Relaxed structures from a DFT study of the reaction B(C2H5)3(g) + NH2* → NH(B(C2H5)2)* + C2H6(g) (exchange with a surface group; the two bonds swap partners) at a surface Ga atom on otherwise clean GaN(10-10)

They can include metastable forms and reference structures, such as a clean host or a free molecule. Learned potentials proposed many of the starting structures, and made any amorphous part.

A slab (BC6Ga48H34N49), relaxed in r2SCAN+rVV10 with the first 48 atoms held:
138
Lattice="12.7076 0 0 0 10.3482 0 0 0 27.5" pbc="T T F"
H 0 4.658 6
H 3.177 4.658 6
H 6.354 4.658 6
H 9.531 4.658 6
H 0 9.832 6
H 3.177 9.832 6
H 6.354 9.832 6
H 9.531 9.832 6
H 0 2.281 6.529
H 3.177 2.281 6.529
H 6.354 2.281 6.529
H 9.531 2.281 6.529
H 0 7.455 6.529
H 3.177 7.455 6.529
H 6.354 7.455 6.529
H 9.531 7.455 6.529
Ga 0 0 7.483
Ga 3.177 0 7.483
Ga 6.354 0 7.483
Ga 9.531 0 7.483
N 0 1.949 7.483
N 3.177 1.949 7.483
N 6.354 1.949 7.483
N 9.531 1.949 7.483
Ga 0 5.174 7.483
Ga 3.177 5.174 7.483
Ga 6.354 5.174 7.483
Ga 9.531 5.174 7.483
N 0 7.123 7.483
N 3.177 7.123 7.483
N 6.354 7.123 7.483
N 9.531 7.123 7.483
Ga 1.589 2.587 8.4
Ga 4.765 2.587 8.4
Ga 7.942 2.587 8.4
Ga 11.119 2.587 8.4
N 1.589 4.536 8.4
N 4.765 4.536 8.4
N 7.942 4.536 8.4
N 11.119 4.536 8.4
Ga 1.589 7.761 8.4
Ga 4.765 7.761 8.4
Ga 7.942 7.761 8.4
Ga 11.119 7.761 8.4
N 1.589 9.71 8.4
N 4.765 9.71 8.4
N 7.942 9.71 8.4
N 11.119 9.71 8.4
N 1.594 1.929 10.221
N 4.763 1.926 10.214
N 7.935 1.932 10.226
N 11.127 1.928 10.227
Ga 1.585 5.126 10.244
Ga 4.765 5.138 10.23
Ga 7.944 5.128 10.245
Ga 11.12 5.128 10.248
N 1.588 7.093 10.22
N 4.768 7.099 10.219
N 7.941 7.094 10.222
N 11.118 7.096 10.221
Ga 1.583 10.317 10.241
Ga 4.766 10.316 10.237
Ga 7.947 10.316 10.243
Ga 11.121 10.312 10.247
Ga 0.018 2.581 11.137
Ga 3.183 2.573 11.145
Ga 6.331 2.572 11.133
Ga 9.534 2.584 11.108
Ga 3.175 7.765 11.096
Ga 6.356 7.767 11.099
Ga 9.532 7.761 11.108
Ga 12.706 7.763 11.107
N 3.178 9.695 11.146
N 0 4.519 11.16
N 3.194 4.519 11.152
N 6.34 4.519 11.166
N 9.526 4.522 11.17
N 0 9.699 11.164
N 6.355 9.699 11.156
N 9.53 9.697 11.165
N 0.014 1.909 13.022
N 3.181 1.93 12.978
N 6.334 1.928 13.001
N 9.534 1.906 13.001
Ga 3.126 5.121 13.014
Ga 6.388 5.128 13.029
N 3.189 7.069 12.988
N 6.349 7.073 13.001
N 9.526 7.078 13.001
N 12.703 7.074 12.991
Ga 3.166 10.33 13.043
Ga 0.009 5.122 13.083
Ga 9.534 5.129 13.097
Ga 0.001 10.312 13.094
Ga 6.362 10.327 13.063
Ga 9.534 10.308 13.09
Ga 7.938 2.716 13.622
Ga 11.13 2.719 13.647
Ga 1.59 7.882 13.626
Ga 4.761 7.922 13.606
Ga 7.942 7.905 13.635
Ga 11.121 7.896 13.637
Ga 1.604 2.679 13.799
Ga 4.737 2.54 13.938
N 1.595 4.527 13.873
N 4.763 4.484 13.879
N 7.932 4.511 13.9
N 11.122 4.513 13.892
N 1.599 9.671 13.866
N 4.762 9.707 13.868
N 7.936 9.695 13.89
N 11.119 9.686 13.895
H 4.748 4.801 14.85
H 2.119 1.169 15.275
H 4.703 0.766 15.516
N 4.673 1.773 15.726
H 1.832 2.957 15.735
C 2.014 1.916 16.082
H 5.549 1.965 16.212
H 12.581 1.471 16.312
H 3.69 4.283 16.499
B 3.493 2.066 16.841
C 0.796 1.491 16.904
H 2.833 9.626 16.857
H 4.583 9.598 16.964
H 0.938 0.483 17.295
C 3.754 3.586 17.353
C 3.674 9.837 17.526
H 4.783 3.676 17.735
H 0.637 2.158 17.75
C 3.667 0.946 18.003
H 1.765 4.138 18.043
C 2.788 4.094 18.424
H 3.624 9.126 18.355
H 4.591 1.139 18.568
H 2.863 1.073 18.736
H 3.041 5.099 18.774
H 2.784 3.436 19.296

A slab (BC6Ga48H34N49), relaxed in r2SCAN+rVV10 with the first 48 atoms held:
138
Lattice="12.7076 0 0 0 10.3482 0 0 0 27.5" pbc="T T F"
H 0 4.658 6
H 3.177 4.658 6
H 6.354 4.658 6
H 9.531 4.658 6
H 0 9.832 6
H 3.177 9.832 6
H 6.354 9.832 6
H 9.531 9.832 6
H 0 2.281 6.529
H 3.177 2.281 6.529
H 6.354 2.281 6.529
H 9.531 2.281 6.529
H 0 7.455 6.529
H 3.177 7.455 6.529
H 6.354 7.455 6.529
H 9.531 7.455 6.529
Ga 0 0 7.483
Ga 3.177 0 7.483
Ga 6.354 0 7.483
Ga 9.531 0 7.483
N 0 1.949 7.483
N 3.177 1.949 7.483
N 6.354 1.949 7.483
N 9.531 1.949 7.483
Ga 0 5.174 7.483
Ga 3.177 5.174 7.483
Ga 6.354 5.174 7.483
Ga 9.531 5.174 7.483
N 0 7.123 7.483
N 3.177 7.123 7.483
N 6.354 7.123 7.483
N 9.531 7.123 7.483
Ga 1.589 2.587 8.4
Ga 4.765 2.587 8.4
Ga 7.942 2.587 8.4
Ga 11.119 2.587 8.4
N 1.589 4.536 8.4
N 4.765 4.536 8.4
N 7.942 4.536 8.4
N 11.119 4.536 8.4
Ga 1.589 7.761 8.4
Ga 4.765 7.761 8.4
Ga 7.942 7.761 8.4
Ga 11.119 7.761 8.4
N 1.589 9.71 8.4
N 4.765 9.71 8.4
N 7.942 9.71 8.4
N 11.119 9.71 8.4
N 1.594 1.929 10.222
N 4.763 1.925 10.215
N 7.936 1.931 10.225
N 11.127 1.928 10.227
Ga 1.585 5.126 10.243
Ga 4.766 5.138 10.23
Ga 7.944 5.128 10.244
Ga 11.119 5.129 10.248
N 1.588 7.094 10.221
N 4.768 7.099 10.219
N 7.941 7.094 10.222
N 11.117 7.096 10.221
Ga 1.584 10.317 10.242
Ga 4.766 10.316 10.237
Ga 7.946 10.315 10.243
Ga 11.12 10.312 10.247
Ga 0.017 2.581 11.136
Ga 3.184 2.572 11.145
Ga 6.333 2.573 11.13
Ga 9.534 2.584 11.108
Ga 3.175 7.766 11.095
Ga 6.356 7.767 11.099
Ga 9.532 7.761 11.108
Ga 12.705 7.764 11.106
N 3.178 9.696 11.149
N -0.001 4.518 11.159
N 3.194 4.518 11.151
N 6.34 4.519 11.166
N 9.526 4.522 11.17
N 0 9.699 11.164
N 6.354 9.699 11.158
N 9.53 9.697 11.165
N 0.016 1.908 13.025
N 3.182 1.928 12.982
N 6.337 1.927 12.996
N 9.535 1.906 13.001
Ga 3.128 5.122 13.012
Ga 6.388 5.129 13.03
N 3.189 7.069 12.986
N 6.349 7.074 13.001
N 9.525 7.077 13.001
N 12.701 7.074 12.99
Ga 3.165 10.329 13.049
Ga 0.006 5.123 13.079
Ga 9.533 5.129 13.096
Ga 0.001 10.31 13.094
Ga 6.361 10.327 13.066
Ga 9.533 10.308 13.09
Ga 7.938 2.715 13.622
Ga 11.13 2.719 13.648
Ga 1.588 7.88 13.623
Ga 4.761 7.922 13.606
Ga 7.941 7.905 13.636
Ga 11.12 7.896 13.637
Ga 1.607 2.683 13.788
Ga 4.744 2.542 13.931
N 1.594 4.529 13.866
N 4.763 4.486 13.876
N 7.932 4.511 13.901
N 11.121 4.513 13.891
N 1.598 9.668 13.865
N 4.761 9.707 13.878
N 7.935 9.696 13.891
N 11.119 9.686 13.895
H 4.745 4.796 14.848
H 2.194 1.083 15.415
H 4.704 0.799 15.564
N 4.714 1.814 15.729
H 1.88 2.893 15.671
C 2.095 1.903 16.143
H 5.609 1.993 16.18
H 12.687 1.4 16.433
H 3.39 4.4 16.37
H 5.874 4.112 16.802
B 3.57 2.195 16.851
C 0.887 1.584 17.02
C 3.74 3.773 17.207
H 1.075 0.679 17.599
C 5.147 4.214 17.62
H 0.676 2.395 17.719
H 3.551 0.172 17.85
H 5.191 5.259 17.94
H 3.046 4.017 18.022
C 3.878 1.193 18.101
H 4.968 1.107 18.229
H 5.525 3.609 18.449
H 2.203 1.689 19.419
C 3.289 1.59 19.456
H 3.682 2.554 19.787
H 3.521 0.861 20.237

A slab (BC6Ga48H34N49), relaxed in r2SCAN+rVV10 with the first 48 atoms held:
138
Lattice="12.7076 0 0 0 10.3482 0 0 0 27.5" pbc="T T F"
H 0 4.658 6
H 3.177 4.658 6
H 6.354 4.658 6
H 9.531 4.658 6
H 0 9.832 6
H 3.177 9.832 6
H 6.354 9.832 6
H 9.531 9.832 6
H 0 2.281 6.529
H 3.177 2.281 6.529
H 6.354 2.281 6.529
H 9.531 2.281 6.529
H 0 7.455 6.529
H 3.177 7.455 6.529
H 6.354 7.455 6.529
H 9.531 7.455 6.529
Ga 0 0 7.483
Ga 3.177 0 7.483
Ga 6.354 0 7.483
Ga 9.531 0 7.483
N 0 1.949 7.483
N 3.177 1.949 7.483
N 6.354 1.949 7.483
N 9.531 1.949 7.483
Ga 0 5.174 7.483
Ga 3.177 5.174 7.483
Ga 6.354 5.174 7.483
Ga 9.531 5.174 7.483
N 0 7.123 7.483
N 3.177 7.123 7.483
N 6.354 7.123 7.483
N 9.531 7.123 7.483
Ga 1.589 2.587 8.4
Ga 4.765 2.587 8.4
Ga 7.942 2.587 8.4
Ga 11.119 2.587 8.4
N 1.589 4.536 8.4
N 4.765 4.536 8.4
N 7.942 4.536 8.4
N 11.119 4.536 8.4
Ga 1.589 7.761 8.4
Ga 4.765 7.761 8.4
Ga 7.942 7.761 8.4
Ga 11.119 7.761 8.4
N 1.589 9.71 8.4
N 4.765 9.71 8.4
N 7.942 9.71 8.4
N 11.119 9.71 8.4
N 1.597 1.93 10.224
N 4.763 1.925 10.217
N 7.938 1.931 10.222
N 11.124 1.927 10.224
Ga 1.586 5.126 10.244
Ga 4.765 5.138 10.231
Ga 7.944 5.129 10.244
Ga 11.119 5.13 10.247
N 1.588 7.093 10.221
N 4.766 7.1 10.22
N 7.941 7.094 10.222
N 11.118 7.097 10.221
Ga 1.584 10.317 10.242
Ga 4.765 10.314 10.239
Ga 7.945 10.315 10.243
Ga 11.12 10.311 10.247
Ga 0.012 2.583 11.125
Ga 3.189 2.572 11.149
Ga 6.336 2.573 11.13
Ga 9.531 2.585 11.108
Ga 3.174 7.766 11.099
Ga 6.356 7.767 11.1
Ga 9.531 7.762 11.109
Ga 12.706 7.763 11.107
N -0.001 4.521 11.159
N 3.193 4.517 11.157
N 6.34 4.519 11.162
N 9.527 4.522 11.167
N 0 9.698 11.164
N 3.175 9.697 11.151
N 6.354 9.698 11.155
N 9.529 9.697 11.164
N 0.009 1.908 13.01
N 3.186 1.929 13.002
N 6.346 1.925 12.985
N 9.534 1.905 13
Ga 3.133 5.12 13.022
Ga 6.388 5.126 13.029
N 3.182 7.067 12.992
N 6.35 7.071 12.998
N 9.526 7.079 13.001
N 12.705 7.077 12.994
Ga 0.002 5.127 13.08
Ga 9.533 5.131 13.093
Ga 0 10.31 13.092
Ga 3.164 10.327 13.055
Ga 6.36 10.326 13.065
Ga 9.531 10.308 13.091
Ga 7.939 2.717 13.63
Ga 11.125 2.721 13.641
Ga 1.588 7.892 13.631
Ga 4.762 7.915 13.605
Ga 7.94 7.904 13.638
Ga 11.12 7.898 13.638
Ga 1.595 2.698 13.737
Ga 4.766 2.536 13.949
N 1.59 4.521 13.872
N 4.764 4.479 13.876
N 7.935 4.514 13.891
N 11.12 4.514 13.89
N 1.595 9.682 13.881
N 4.76 9.698 13.862
N 7.934 9.695 13.891
N 11.118 9.688 13.892
H 4.764 4.781 14.852
H 2.026 1.536 15.471
H 4.434 0.836 15.617
N 4.85 1.766 15.72
H 5.826 1.539 15.912
H 2.904 3.969 16.007
H 0.783 2.715 16.072
C 1.728 2.204 16.314
H 7.235 2.891 16.595
H 5.309 4.53 16.682
C 2.834 3.162 16.75
H 1.477 1.461 17.077
B 4.296 2.52 17.069
C 5.366 3.704 17.413
C 6.83 3.28 17.542
H 2.485 3.671 17.656
H 7.491 4.104 17.82
H 3.593 0.528 17.856
C 4.249 1.345 18.196
H 5.239 0.876 18.3
H 6.951 2.491 18.289
H 5.057 4.172 18.356
H 2.777 2.232 19.535
C 3.781 1.802 19.578
H 4.44 2.574 19.983
H 3.754 0.986 20.305

A slab (BC4Ga48H28N49), relaxed in r2SCAN+rVV10 with the first 48 atoms held:
130
Lattice="12.7076 0 0 0 10.3482 0 0 0 27.5" pbc="T T F"
H 0 4.658 6
H 3.177 4.658 6
H 6.354 4.658 6
H 9.531 4.658 6
H 0 9.832 6
H 3.177 9.832 6
H 6.354 9.832 6
H 9.531 9.832 6
H 0 2.281 6.529
H 3.177 2.281 6.529
H 6.354 2.281 6.529
H 9.531 2.281 6.529
H 0 7.455 6.529
H 3.177 7.455 6.529
H 6.354 7.455 6.529
H 9.531 7.455 6.529
Ga 0 0 7.483
Ga 3.177 0 7.483
Ga 6.354 0 7.483
Ga 9.531 0 7.483
N 0 1.949 7.483
N 3.177 1.949 7.483
N 6.354 1.949 7.483
N 9.531 1.949 7.483
Ga 0 5.174 7.483
Ga 3.177 5.174 7.483
Ga 6.354 5.174 7.483
Ga 9.531 5.174 7.483
N 0 7.123 7.483
N 3.177 7.123 7.483
N 6.354 7.123 7.483
N 9.531 7.123 7.483
Ga 1.589 2.587 8.4
Ga 4.765 2.587 8.4
Ga 7.942 2.587 8.4
Ga 11.119 2.587 8.4
N 1.589 4.536 8.4
N 4.765 4.536 8.4
N 7.942 4.536 8.4
N 11.119 4.536 8.4
Ga 1.589 7.761 8.4
Ga 4.765 7.761 8.4
Ga 7.942 7.761 8.4
Ga 11.119 7.761 8.4
N 1.589 9.71 8.4
N 4.765 9.71 8.4
N 7.942 9.71 8.4
N 11.119 9.71 8.4
N 1.597 1.931 10.226
N 4.765 1.924 10.212
N 7.939 1.929 10.218
N 11.118 1.927 10.225
Ga 1.586 5.128 10.243
Ga 4.765 5.138 10.232
Ga 7.945 5.128 10.242
Ga 11.118 5.129 10.25
N 1.589 7.094 10.222
N 4.763 7.1 10.22
N 7.942 7.094 10.22
N 11.119 7.095 10.221
Ga 1.587 10.316 10.245
Ga 4.765 10.313 10.242
Ga 7.944 10.315 10.243
Ga 11.119 10.31 10.246
Ga 0.004 2.584 11.112
Ga 3.2 2.569 11.142
Ga 6.34 2.571 11.133
Ga 9.522 2.582 11.118
Ga 3.174 7.772 11.099
Ga 6.356 7.768 11.097
Ga 9.531 7.76 11.108
Ga 12.706 7.761 11.108
N 0.002 4.522 11.17
N 3.188 4.516 11.159
N 6.341 4.518 11.154
N 9.527 4.521 11.169
N 0 9.697 11.164
N 3.176 9.702 11.163
N 6.354 9.697 11.154
N 9.53 9.696 11.163
N 0.001 1.907 13.006
N 3.199 1.928 13.006
N 6.34 1.93 12.969
N 9.524 1.907 13.006
Ga 3.135 5.129 13.019
Ga 6.395 5.121 13.016
N 0 7.076 13
N 3.177 7.074 12.994
N 6.35 7.067 12.991
N 9.527 7.073 12.998
Ga 9.522 5.122 13.095
Ga 12.704 5.128 13.097
Ga 3.173 10.331 13.085
Ga 6.359 10.337 13.066
Ga 9.53 10.309 13.087
Ga 12.706 10.308 13.09
Ga 1.603 2.712 13.642
Ga 11.114 2.72 13.643
Ga 1.588 7.903 13.633
Ga 4.767 7.916 13.601
Ga 7.938 7.899 13.628
Ga 11.116 7.896 13.636
Ga 7.92 2.695 13.686
N 1.595 4.513 13.897
N 4.759 4.5 13.854
N 7.929 4.509 13.901
N 11.115 4.512 13.9
N 1.591 9.691 13.888
N 4.77 9.696 13.872
N 7.935 9.687 13.88
N 11.117 9.687 13.892
Ga 4.772 2.553 13.983
H 4.769 4.818 14.823
H 8.057 1.312 15.648
H 5.132 0.927 15.683
N 5.048 1.941 15.726
H 6.406 4.612 16.178
H 8.507 2.847 16.477
C 8.214 1.802 16.625
B 5.837 2.559 16.719
H 4.757 4.489 16.792
C 5.786 4.136 16.954
H 9.068 1.278 17.064
H 6.647 0.628 17.529
C 6.929 1.684 17.469
C 6.273 4.625 18.32
H 6.169 5.707 18.429
H 7.145 2.023 18.486
H 7.326 4.383 18.473
H 5.712 4.159 19.133
